Simulation summary

Q: What does PBEsol + Landauer transport give for Ti substituting for Al at the Σ5 (310)[001] symmetric tilt grain boundary in L12 Al3Sc (1.89 solute atoms per nm²) (remark: the same calculation in r2SCAN missed its lab check on pure metals' clean boundaries; what a magnetic solute adds depends strongly on the functional; the functionals differ on the solute's moment; may not be converged; its magnetic state is unsure)?
A: The RA_↑ is 3.70 fΩ m² and the AR_↓ is 3.70 fΩ m².

Q: What does r²SCAN + Landauer transport give for Co at the (112̄3)[11̄00] symmetric tilt boundary in hexagonal close-packed Ru (substituted for Ru, areal solute concentration 1.21 atoms/nm²) (remark: this method missed its lab check on pure metals' clean boundaries; what a magnetic solute adds depends strongly on the functional; the functionals differ on the solute's moment; may not be converged)?
A: The RA_↑ is 1.30 fΩ m² and the AR_↓ is 1.33 fΩ m².

Q: What does LDA + Landauer transport give for Co substituting for Si at the (011) twin boundary in C54 TiSi2 (0.88 solute atoms per nm², with a the shortest axis and c the longest) (remark: the same calculation in r2SCAN missed its lab check on pure metals' clean boundaries; what a magnetic solute adds depends strongly on the functional; the functionals differ on the solute's moment; may not be converged; its magnetic state is unsure)?
A: The RA_↑ is 2.30 fΩ m² and the AR_↓ is 2.30 fΩ m².

Q: What does r²SCAN + Landauer transport give for a contact between two (001) faces of CoSi in the B20 structure with 15.6 oxygen atoms per square nanometer in between (layers listed bottom to top, close-packed directions aligned) (remark: this method missed its lab check on sharp joins of pure metals; an idealized interface; sensitive to the cell, as the crystal has few channels; a lower structure may exist)?
A: The RA_↑ is 349 fΩ m² and the AR_↓ is 31400 fΩ m².

Q: What does r²SCAN + Landauer transport give for the manganese-containing Σ = 5 (001) twist boundary in face-centred cubic Rh (substituted for Rh, areal solute concentration 1.38 atoms/nm²) (remark: this method missed its lab check on pure metals' clean boundaries; what a magnetic solute adds depends strongly on the functional; may not be converged)?
A: The RA_↑ is 0.864 fΩ m² and the AR_↓ is 0.908 fΩ m².

Task: estimate the PBEsol + Landauer transport result for the Σ9 (114)[1-10] symmetric tilt grain boundary in bcc V (remark: the same calculation in r2SCAN missed its lab check; its magnetic state is unsure).
Answer: RA_↑ 1.19 fΩ m² and AR_↓ 1.19 fΩ m²

Q: What does PBEsol + Landauer transport give for the interface between hcp Ti(0001) and bcc Mo(110) (the lowest in energy of 3 small samples, listed from the bottom up, matched at 14:15 surface cells, strained by up to 0.7%, close-packed rows parallel, with about 50% of the atoms exchanged at random between the two interfacial planes) (remark: the same calculation in r2SCAN missed its lab check on sharp joins of pure metals; the mixing is imposed, and needn't be stable; may not be converged; its magnetic state is unsure)?
A: The RA_↑ is 4.33 fΩ m² and the AR_↓ is 4.33 fΩ m².

Q: What does r²SCAN + Landauer transport give for a symmetric Σ5 [001] tilt grain boundary on the (310) plane of CsCl-type NiAl containing Mn in place of Ni (segregant areal density 3.86 nm^-2) (remark: this method missed its lab check on pure metals' clean boundaries; what a magnetic solute adds depends strongly on the functional; may not be converged)?
A: The RA_↑ is 1.28 fΩ m² and the AR_↓ is 2.17 fΩ m².

Q: What does LDA + Landauer transport give for the Σ25 (430)[001] symmetric tilt grain boundary in fluorite CoSi2 (remark: the same calculation in r2SCAN missed its lab check on pure metals' clean boundaries; a lower structure may exist; may depend on the cell's size; its magnetic state is unsure)?
A: The RA_↑ is 2.79 fΩ m² and the AR_↓ is 2.79 fΩ m².

Task: estimate the LDA + Landauer transport result for manganese at a coherent Σ3 (111)[11̄0] twin boundary in face-centered cubic copper (substituted for Cu, areal solute concentration 6.02 atoms/nm²) (remark: the same calculation in r2SCAN missed its lab check on pure metals' clean boundaries; the solute hardly binds there; the solute's site lies off the boundary plane; what a magnetic solute adds depends strongly on the functional; may not be converged).
Answer: RA_↑ 0.272 fΩ m² and AR_↓ 1.20 fΩ m²

Task: estimate the LDA + Landauer transport result for a symmetric Σ5 [001] tilt grain boundary on the (310) plane of CsCl-type RuAl containing Co in place of Ru (segregant areal density 1.18 nm^-2) (remark: the same calculation in r2SCAN missed its lab check on pure metals' clean boundaries; what a magnetic solute adds depends strongly on the functional; may not be converged).
Answer: RA_↑ 4.03 fΩ m² and AR_↓ 4.09 fΩ m²

Task: estimate the r²SCAN + Landauer transport result for Co solutes at the symmetric Σ11 (113)[11̄0] tilt boundary in fcc Ir (substituted for Ir, areal solute concentration 8.16 atoms/nm²) (remark: this method missed its lab check on pure metals' clean boundaries; what a magnetic solute adds depends strongly on the functional; may not be converged).
Answer: RA_↑ 1.04 fΩ m² and AR_↓ 0.951 fΩ m²

Q: What does r²SCAN + Landauer transport give for the (31-43) twin boundary in hcp Ti (remark: this method missed its lab check; may depend on the cell's size; its magnetic state is unsure)?
A: The RA_↑ is 6.43 fΩ m² and the AR_↓ is 6.43 fΩ m².

Task: estimate the r²SCAN + Landauer transport result for the bcc Mo Σ9 (114)[11̄0] symmetrical tilt grain boundary containing Mn (substituted for Mo, areal solute concentration 4.75 atoms/nm²) (remark: this method missed its lab check on pure metals' clean boundaries; what a magnetic solute adds depends strongly on the functional; the functionals differ on the solute's moment; may not be converged).
Answer: RA_↑ 2.09 fΩ m² and AR_↓ 1.54 fΩ m²

Task: estimate the LDA + Landauer transport result for the fcc Cu(111) / 1 atomic plane of hcp Ru(0001) / fcc Cu(111) junction (listed from the bottom up, coherent, strained by up to 6.5%, close-packed rows parallel, the two leads aligned) (remark: the same calculation in r2SCAN missed its lab check on sharp joins of pure metals; an idealized interface; its magnetic state is unsure).
Answer: RA_↑ 0.693 fΩ m² and AR_↓ 0.693 fΩ m²

Task: estimate the r²SCAN + Landauer transport result for the fcc Cu(111) / CsCl-type RuAl(110) junction (listed from the bottom up, matched at 12:5 surface cells, strained by up to 1.9%, each crystal's close-packed rows turned from the last one's by 5°) (remark: this method missed its lab check on sharp joins of pure metals; an idealized interface; it has moments that may be an artifact).
Answer: RA_↑ 2.12 fΩ m² and AR_↓ 2.02 fΩ m²

Q: What does r²SCAN + Landauer transport give for the (33-62) twin boundary in WC-type TaN (remark: this method missed its lab check on pure metals' clean boundaries; sensitive to the cell, as the crystal has few channels)?
A: The RA_↑ is 114 fΩ m² and the AR_↓ is 94.9 fΩ m².

Task: estimate the r²SCAN + Landauer transport result for the B20 CoSi(001) / about 10 Å of melt-quenched TiN / B20 CoSi(001) junction (the lowest in energy of 3 small samples, listed from the bottom up, close-packed rows parallel) (remark: this method missed its lab check on sharp joins of pure metals; a learned potential made the glass; the film is partly ordered; sensitive to the cell, as the crystal has few channels).
Answer: RA_↑ 148 fΩ m² and AR_↓ 255 fΩ m²

Task: estimate the LDA + Landauer transport result for the Co impurity in a Σ7 [1̄11](321) symmetric tilt boundary of BCC W (substituted for W, areal solute concentration 2.66 atoms/nm²) (remark: the same calculation in r2SCAN missed its lab check on pure metals' clean boundaries; the functionals differ widely on the added resistance; what a magnetic solute adds depends strongly on the functional; the functionals differ on the solute's moment; may not be converged; its magnetic state is unsure).
Answer: RA_↑ 2.57 fΩ m² and AR_↓ 2.57 fΩ m²

Task: estimate the r²SCAN + Landauer transport result for the D022 Al3Ti(112) / 7.3 O atoms per nm² / D022 Al3Ti(112) junction (aligned leads with parallel close-packed rows, layers given bottom to top) (remark: this method missed its lab check on sharp joins of pure metals; an idealized interface; it has moments that may be an artifact; a lower structure may exist).
Answer: RA_↑ 3.62 fΩ m² and AR_↓ 3.62 fΩ m²

Q: What does r²SCAN + Landauer transport give for the bcc-Mo(110)/B20-CoSi(001) heterointerface (stacking from bottom to top, 8:3 coincidence cell, strain ≤ 2.2%, close-packed rows rotated by 10° from one crystal to the next) (remark: this method missed its lab check on sharp joins of pure metals; an idealized interface; sensitive to the cell, as the crystal has few channels)?
A: The RA_↑ is 50.8 fΩ m² and the AR_↓ is 43.4 fΩ m².

Task: estimate the LDA + Landauer transport result for a contact between two (0001) faces of VSi₂ in the C40 structure with 2.8 oxygen atoms per square nanometer in between (layers listed bottom to top, close-packed directions aligned) (remark: the same calculation in r2SCAN missed its lab check on sharp joins of pure metals; an idealized interface; its magnetic state is unsure).
Answer: RA_↑ 3.53 fΩ m² and AR_↓ 3.53 fΩ m²

Q: What does PBEsol + Landauer transport give for the bcc-W(110)/B20-CoSi(001) heterointerface (stacking from bottom to top, 8:3 coincidence cell, strain ≤ 1.9%, close-packed rows rotated by 10° from one crystal to the next) (remark: the same calculation in r2SCAN missed its lab check on sharp joins of pure metals; an idealized interface; sensitive to the cell, as the crystal has few channels; its magnetic state is unsure)?
A: The RA_↑ is 42.6 fΩ m² and the AR_↓ is 42.6 fΩ m².

Q: What does PBEsol + Landauer transport give for the Cu (fcc)/VSi₂ (C40) interface in the (111)/(0001) orientation (bottom-up layer order, 3:1 surface-cell ratio, up to 1.7% applied strain, close-packed rows parallel) (remark: the same calculation in r2SCAN missed its lab check on sharp joins of pure metals; an idealized interface; its magnetic state is unsure)?
A: The RA_↑ is 6.05 fΩ m² and the AR_↓ is 6.05 fΩ m².

Task: estimate the r²SCAN + Landauer transport result for the bcc molybdenum (110) junction with an approximately 7 Å thick melt-quenched MoO₂ film at the interface (most stable of 3 small samples, stacking sequence given bottom to top, close-packed rows aligned) (remark: this method missed its lab check on sharp joins of pure metals; a learned potential made the glass; the film has reacted with the leads).
Answer: RA_↑ 17.0 fΩ m² and AR_↓ 15.4 fΩ m²

Task: estimate the LDA + Landauer transport result for the B20 CoSi(001) / 4 atomic planes of hcp Ru(0001) / B20 CoSi(001) junction (bottom-to-top order, 5:15:5 commensurate interface supercell (surface cells per layer), max. strain 1.7%, layer-to-layer twist of close-packed rows 3°, then 3°) (remark: the same calculation in r2SCAN missed its lab check on sharp joins of pure metals; an idealized interface; sensitive to the cell, as the crystal has few channels; its magnetic state is unsure).
Answer: RA_↑ 58.3 fΩ m² and AR_↓ 58.2 fΩ m²

Task: estimate the LDA + Landauer transport result for the C54 TiSi2(001) / 4 atomic planes of hcp Ti(0001) / bcc Mo(110) junction (bottom/middle/top, coincidence cell of 7:19:21 surface cells, strained by ≤ 2.9%, close-packed rows at 11° (middle vs bottom) and 0° (top vs middle), c > b > a) (remark: the same calculation in r2SCAN missed its lab check on sharp joins of pure metals; an idealized interface; its magnetic state is unsure; a lower structure may exist).
Answer: RA_↑ 7.80 fΩ m² and AR_↓ 7.80 fΩ m²